Computed values

Crystal & System & Method & Remark & Quadrupole coupling C_Q of ¹¹⁵In [MHz] & Field-gradient asymmetry η \\
\hline
non-crystalline InGaZnO$_{4}$ formed by cooling at 270 kelvin per picosecond & In atom (bonded to 5 O; 3.36 Å from the defect) at an O vacancy holding one H (charge -1; as H on metal; the missing O was bonded to 2 In and 2 Zn; nearest metals Zn at 1.8 Å, In at 2.1 Å, Zn at 2.1 Å, In at 2.4 Å and Ga at 3.3 Å) & r²SCAN & such values missed their lab check, which had only other elements; a learned potential made the glass; it may ionize in a larger cell; metals trap two of the electrons, and in HSE06 such forms are almost never as stable as charge +1 & 265 & 0.87 \\